| compound | symmetry | functional | remark | result |
|---|---|---|---|---|
| Co$_{3}$In | P2$_{1}$/m, no. 11 | r2SCAN | the magnetic order is undecided | largest atomic magnetic moment 1.89 μ_B; saturation magnetic polarisation J$_{s}$ 1.06 T; absolute DOS spin polarization at E$_{F}$ 60 %; ferromagnetic stabilization energy relative to the lowest competing magnetic order 1 meV per magnetic atom |
| Fe2MoO6 | P63/mmc | r2SCAN+U | - | largest atomic magnetic moment 3.82 μ_B; saturation magnetic polarisation J$_{s}$ 0.00 T; ferromagnetic stabilization energy relative to the lowest competing magnetic order -197.7 meV per magnetic atom |
| AgO$_{5}$V$_{2}$ | P2$_{1}$/c, no. 14 | r2SCAN+U | - | largest atomic magnetic moment 0.72 μ_B; saturation magnetic polarisation J$_{s}$ 0.00 T; ferromagnetic stabilization energy relative to the lowest competing magnetic order -5 meV per magnetic atom |
| BaO$_{4}$Ru | I4$_{1}$/amd, no. 141 | r2SCAN | - | largest atomic magnetic moment 0.79 μ_B; saturation magnetic polarisation J$_{s}$ 0.00 T; ferromagnetic stabilization energy relative to the lowest competing magnetic order -21 meV per magnetic atom |
| Fe$_{2}$S$_{5}$SbSc | P$\bar{1}$, no. 2 | r2SCAN+rVV10 | - | largest atomic magnetic moment 3.23 μ_B; saturation magnetic polarisation J$_{s}$ 0.01 T; ferromagnetic stabilization energy relative to the lowest competing magnetic order -268 meV per magnetic atom |
| Al$_{2}$LiMn | Fm$\bar{3}$m, no. 225 | r2SCAN | the magnetic order is undecided | largest atomic magnetic moment 3.42 μ_B; saturation magnetic polarisation J$_{s}$ 0.69 T; absolute DOS spin polarization at E$_{F}$ 52 %; ferromagnetic stabilization energy relative to the lowest competing magnetic order 1 meV per magnetic atom |
| Co$_{2}$Ga$_{3}$ | P$\bar{3}$m1, no. 164 | r2SCAN | the magnetic order is undecided | largest atomic magnetic moment 0.71 μ_B; saturation magnetic polarisation J$_{s}$ 0.23 T; absolute DOS spin polarization at E$_{F}$ 43 %; ferromagnetic stabilization energy relative to the lowest competing magnetic order 1 meV per magnetic atom |
| pyrochlore Cd$_{2}$O$_{7}$Ru$_{2}$ | - | r2SCAN | - | largest atomic magnetic moment 1.34 μ_B; saturation magnetic polarisation J$_{s}$ 0.00 T; ferromagnetic stabilization energy relative to the lowest competing magnetic order -128.7 meV per magnetic atom |
| Ba$_{2}$O$_{11}$P$_{2}$Tc$_{2}$ | R$\bar{3}$m, no. 166 | HSE06 | - | largest atomic magnetic moment 1.33 μ_B; saturation magnetic polarisation J$_{s}$ 0.00 T |
| CdCeH$_{7}$Sc | C2/m, no. 12 | r2SCAN+rVV10 | the magnetic order is undecided | largest atomic magnetic moment 0.73 μ_B; saturation magnetic polarisation J$_{s}$ 0.10 T; absolute DOS spin polarization at E$_{F}$ 92 % |
| Co$_{4}$Ni$_{4}$Pd | I4/mmm, no. 139 | r2SCAN | - | largest atomic magnetic moment 2.01 μ_B; saturation magnetic polarisation J$_{s}$ 1.22 T; absolute DOS spin polarization at E$_{F}$ 71 %; ferromagnetic stabilization energy relative to the lowest competing magnetic order 103 meV per magnetic atom |
| MnO$_{2}$Zn | Cm, no. 8 | r2SCAN+U | - | largest atomic magnetic moment 4.02 μ_B; saturation magnetic polarisation J$_{s}$ 0.00 T; ferromagnetic stabilization energy relative to the lowest competing magnetic order -88.6 meV per magnetic atom |